Calculated properties

(110) generalized stacking fault at u = 0.5b (b = 1/2[1-11]) in a bcc W0.5Ta0.5 random solid solution, without segregation by RPBE on r²SCAN geometries (remark: not checked against measurements) => generalised stacking-fault energy (GSFE) 1214 mJ/m²
SiMe3(NMe2) adsorbed on Ru(0001), with a full layer of H in fcc hollows, coverage 0.99 per nm², intact by r²SCAN+rVV10 (remark: not checked against measurements) => energy of adsorption, negative when adsorption is favorable -0.71 eV
wurtzite-type GaN with zinc substituted on 12.5% and silicon on 12.5% of the cation sites, stress-free, one quasi-random Ga36Zn6Si6N48 cell, lowest unconstrained path found for polarization reversal in 48 formula units by PBEsol (remark: not checked against measurements) => ΔEsw (switching barrier) 97.3 meV per formula unit
Sr2Au6Zn3 (R-3c), r2SCAN structure by PBEsol => a-axis ρ₀λ figure of merit in the constant-mean-free-path approximation 17.9 ×10⁻¹⁶ Ω m², resistivity–mean free path product for transport along c, constant-λ approximation 16.6 ×10⁻¹⁶ Ω m², ρ0λ from the directionally averaged conductivity in the constant-mean-free-path approximation 17.5 ×10⁻¹⁶ Ω m²
(-111)-oriented monoclinic HfO2 after surface hydroxylation (2.3 × 10¹⁴ terminal and 2.3 × 10¹⁴ bridging OH groups/cm²), surface O atom (bonded to H and 2 Hf, and to Hf of the adsorbate; donating an H bond to O; 0.5 Å below the adsorbate-free surface's top heavy atom) beside intact adsorbed Hf(MeCp)2Me(OMe), coverage 0.76 per nm² by r²SCAN ΔSCF on r²SCAN+rVV10 geometries (remark: its lab check passed, but had no case like this) => O 1s XPS binding energy referred to the vacuum level of the surface before adsorption and calibrated to a single measured peak 536.13 eV, ΔBE(O 1s) vs. the substrate peak 0.93 eV, initial-state contribution to the substrate-referenced oxygen 1s binding-energy shift 0.36 eV, ΔBE_final(O 1s) vs. substrate peak 0.57 eV
cubic diamond (C), interstitial Ar atom by DD-RSH-CAM (remark: the carriers may be the host's own; a lower state may be missing; this method missed its lab check) => (+2/+1) charge transition level above the VBM 1.08 eV, (+2/+1) charge transition level below the CBM 4.48 eV, (+1/0) charge transition level above the VBM 1.57 eV, (+1/0) charge transition level below the CBM 3.99 eV
isolated Al atom dissolved in a-SiOC (9% C, no H), charge 0, mean over cells' lowest sites by HSE06 on r²SCAN geometries (remark: not checked against measurements; the glass is a bond-switching model) => solution energy relative to a free Al atom -2.62 eV
bare Pt(111) slab, reaction MoCp2H2 → MoH(C5H5)2* + H* (MoCp2H2 = bis(cyclopentadienyl)dihydridomolybdenum), 1.07 nm² cell by RPBE//r²SCAN+rVV10 (remark: r2SCAN+rVV10 missed its lab check on barriers; its electronic state is in doubt; the adsorbed molecule has a nearly broken bond) => reaction barrier from the adsorbed state 0.41 eV
adsorbed B2H6 on β-Si3N4(0001) with surface densities of 6.0 nm⁻² NH2 and 6.0 nm⁻² NH, coverage 0.67 per nm², intact by RPBE-D3//r²SCAN+rVV10 (remark: not checked against measurements) => energy of adsorption, negative when adsorption is favorable -0.34 eV
a-InGaZnO4 (cooling rate 270 K/ps), O atom (bonded to 1 In, 1 Ga and 1 Zn; to 2 In, 1 Ga and 1 Zn without the defect; 3.15 Å from the defect) at an O vacancy (charge 0; the missing O was bonded to 1 In, 1 Ga and 1 Zn; nearest metals Zn at 1.3 Å, Ga at 2.0 Å, In at 2.4 Å, Ga at 3.2 Å and Ga at 3.5 Å) by HSE06 on r²SCAN geometries (remark: such values missed their lab check; a learned potential made the glass) => NQCC C_Q for ¹⁷O 5.87 MHz
Cl substituting for Co at the coincidence interface of B20 CoSi(001) with Ta-terminated WC-type TaN(0001), one solute atom per 1.54 nm², matched at 8:21 surface cells, rotated by 0°, TaN strained by -0.5% and -1.5% by RPBE (remark: the same calculation in r2SCAN missed its lab check; an idealized interface, with no sites tried inside the TaN; the interface was relaxed in a higher electronic state; the host has moments that may be an artifact; the conductor would break within itself first) => change in ideal work of separation per segregant atom, Rice-Wang thermodynamic model, segregant on the TaN fracture surface (negative if embrittling) -5.76 eV
dissociative attachment process e + MoSF → F + MoS⁻ in the gas phase by ωB97M-V//ωB97X-D3(BJ) (remark: not checked against measurements) => thermodynamic energy threshold E_thr at 0 K 4.10 eV
Hf0.5Zr0.5O2 (Pca2₁), (001) film at +2% biaxial strain, one quasi-random Hf16Zr16O64 cell, uniform polarization reversal with oxygen crossing the cation planes, through Pbcm by r²SCAN+rVV10 (remark: this method missed its lab check; real films switch at far lower fields) => ideal coercive field from the steepest point of the switching energy profile, forward 15.0 MV/cm, intrinsic coercive field from max. dE/dP along the path, backward switching 15.0 MV/cm
CaF2 (Fm-3m), fluorite-type structure, in shear on (001) along [100], other stresses relaxed by r2SCAN (remark: past the first instability in r2SCAN) => strain energy at 45.5% shear strain 275.1 meV per atom, strain energy at 49% shear strain 308.0 meV per atom
perovskite (SrTiO3)_4 containing 3 substitutional Ba at Sr positions, lowest arrangement found, (001) film at +3% biaxial strain, space group Pmm2, pseudocubic axes a ≤ b, single domain at 0 K and fixed strain by r²SCAN+rVV10 with PBEsol's Born charges and ε∞ (remark: this method missed its lab check; for one orientation of the dopants; the cell is polar, so this may be a frozen ferroelectric's response; omits the quantum motion that keeps real SrTiO3 non-polar) => minimum eigenvalue of the total (electronic + ionic) dielectric tensor 20.1, intermediate principal component of the diagonalized static dielectric tensor 37.8, largest principal component of the total (electronic + ionic) static dielectric tensor 69.9
wurtzite Al0.67Sc0.33N doped with 8.33% Ga on the cation sites, (0001) film at -2% biaxial strain, one quasi-random Al28Sc16Ga4N48 cell by r2SCAN (remark: not checked against measurements) => cell parameter a 3.203 Å, lattice constant c 5.151 Å
Rh(111) (clean surface), Cl atom (in Cl3Hf; bonded to Hf) of the adsorbed product of the step HfCl4 → HfCl3* + Cl*, coverage 1.01 per nm² by r²SCAN on r²SCAN+rVV10 geometries (remark: the product may have lower forms) => initial-state Bader charge of Cl (no core hole) -0.62 e, final-state Bader charge of Cl, including the core-hole charge 0.04 e, extra electrons in the adsorbate's Bader volumes with the core hole relative to the ground state (overestimate of charge transfer) 0.67
vapor-phase elimination of atomic Cl from CFCl to give CF by CCSD(T)//ωB97X-D3(BJ) (remark: not checked against measurements) => BDE at 0 K 3.37 eV
polar orthorhombic (Pca21) ZrO2 with Gd on 6.25% of the cation sites and compensating vacancies on 1.56% of the O sites, (001) film at -1% biaxial strain, one quasi-random Zr30Gd2O63 cell, single domain, axis 1 the long one and 3 along the polarization as counted from fluorite by r²SCAN+rVV10 (remark: functionals disagree widely) => clamped-ion contribution to the piezoelectric constant e33 0.63 C m⁻², relaxed-ion minus clamped-ion piezoelectric constant e33 -1.46 C m⁻²
gas-phase reaction As(NH2)3 → As(NH2)2 + NH2 by a collision-limit estimate on r²SCAN-D4//PBE0-D3(BJ) (remark: not checked against measurements) => log10 of an upper bound on the high-pressure rate constant in s⁻¹ at 200 °C -11.8, log10 of an upper bound on the high-pressure rate constant in s⁻¹ at 300 °C -6.5, log10 of an upper bound on the high-pressure rate constant in s⁻¹ at 400 °C -2.8
SiC (P63mc), Hf on Si's site at the single Shockley stacking fault (3,1) on (0001), 4H polytype, Zhdanov numbers counted towards the Si face, charge 0 by PBEsol on rescaled r²SCAN geometries (VASP) (remark: not checked against measurements) => stacking-fault segregation energy (site closest to the fault plane, bulk k-site reference, negative if favorable) 0.173 eV, E_seg at the lowest-energy site near the fault (referenced to the cubic site in the bulk, negative means bound) 0.001 eV
a-InGaZnO (In:Ga:Zn = 1:1:4), O atom (bonded to 1 In and 3 Zn; 3.11 Å from the defect) at an O vacancy holding one H (charge -1; as H on metal; the missing O was bonded to 4 Zn; nearest metals Zn at 1.9 Å, Zn at 2.1 Å, Zn at 2.1 Å, Zn at 2.8 Å and Zn at 3.0 Å) by LAK on r²SCAN geometries (remark: such values missed their lab check; a learned potential made the glass; it may ionize in a larger cell; metals trap two of the electrons, and in HSE06 such forms are almost never as stable as charge +1; the sign means little, as η is near 1) => NQCC C_Q for ¹⁷O 1.82 MHz
decomposition of the PH adsorbate to H and P adatoms on mixed Al/Rh-terminated RhAl(110) by RPBE//rev-vdW-DF2 => intrinsic activation energy of the surface step, from the adsorbed reactant 0.30 eV
reaction H2* → 2 H* on Mo/N-terminated β-Mo2N(001) by rev-vdW-DF2 => H···H distance in the TS, breaking bond 1.35 Å, rigid-slab imaginary frequency at the first-order saddle point, given as a positive number 765 cm⁻¹, net adsorbate charge at the transition state from Bader analysis -0.44 e, change in forward activation energy on including zero-point energy -0.11 eV
gas-phase reaction CoH(CO)4 → Co(CO)4 + H by a collision-limit estimate on CCSD(T)//PBE0-D3(BJ) (remark: not checked against measurements; a large T1 diagnostic) => log10 of an upper bound on the high-pressure rate constant in s⁻¹ at 200 °C -13.2, log10 of an upper bound on the high-pressure rate constant in s⁻¹ at 300 °C -7.9, log10 of an upper bound on the high-pressure rate constant in s⁻¹ at 400 °C -4.2
pair of neutral B and V atoms in vacuum, lowest electronic state found, head-on collision, by centre-of-mass energy by scalar-relativistic r²SCAN (remark: not checked against measurements) => r_min at 300 eV 0.4964 Å, r_min at 1000 eV 0.3082 Å, r_min at 3000 eV 0.1852 Å
stepped H-covered Si(001)-(2×1) with SB steps of the nonrebonded type, reaction SiHCl3(g) + H* → SiHCl2* + HCl(g) (exchange with a surface group; the two bonds swap partners) at a surface Si atom at a step's edge, 4.73 nm² cell by transition-state theory on r²SCAN+rVV10 (remark: not checked against measurements) => log10 of the rate constant in s⁻¹ from the adsorbed state at 800 °C 1.8
*CH3CC → *CH2CC + *H over Mo(111) by harmonic transition-state theory on rev-vdW-DF2 (remark: this method missed its lab check on barriers) => log10 of the forward rate coefficient in s⁻¹ at 200 °C 9.4, log10 of the forward rate coefficient in s⁻¹ at 300 °C 10.0, log10 of the forward rate coefficient in s⁻¹ at 400 °C 10.4, base-10 logarithm of the per-site reverse rate constant in s⁻¹ at 300 °C and unit coverages 5.9
CO adsorption on OH- and H-covered Ge(100)-2×1, one OH and one H per dimer, all OH on the same side of the row, coverage 0.78 per nm², intact by r²SCAN+rVV10 (remark: not checked against measurements; at best metastable, as a reacted form is lower in r2SCAN+rVV10) => energy of adsorption, negative when adsorption is favorable -0.22 eV
reaction Ir(C2H4)2Cp(g) + Al(CH3)3(g) → IrAl(s) + CpH(g) + 2 C2H4(g) + 2/3 C2H2(g) + 5/3 CH4(g) by optB88-vdW//rev-vdW-DF2 (remark: this method missed its lab check, putting depositions too far uphill) => reaction energy (electronic) -0.92 eV, reaction free energy ΔG(T = 200 °C, pi = 1 bar for each gas) -3.08 eV, reaction free energy ΔG(T = 300 °C, pi = 1 bar for each gas) -3.50 eV, reaction free energy ΔG(T = 400 °C, pi = 1 bar for each gas) -3.91 eV
(0001)-oriented wurtzite-type Al0.67Sc0.33N between Ti-terminated TiB2(0001) electrodes at zero bias, 8 cation planes thick, ordered alloy with zigzag chains of the rarer cation, AlB2-type TiB2 strained to fit the film, abrupt single-domain model, at the interface that the polarization points away from by r²SCAN+rVV10 (remark: not checked against measurements; the electrode is strained by up to 6.8%) => areal density of N(film)–Ti(electrode) contacts 25.3 per nm², min. contact length (film N to electrode Ti) 2.15 Å, average contact length d_avg from nitrogen in the film to titanium in the electrode 2.28 Å, areal density of Al(film)–Ti(electrode) contacts 14.5 per nm², min. contact length (film Al to electrode Ti) 2.62 Å, average contact length d_avg from aluminum in the film to titanium in the electrode 2.85 Å
monoclinic ZrO2 (P21/c), Pb on Zr's site, charge 0 by r2SCAN (remark: such values missed their lab check) => initial-state O 1s core-level shift ΔEB with respect to the perfect crystal for the atom at 3.6 Å from the defect centre 0.00 eV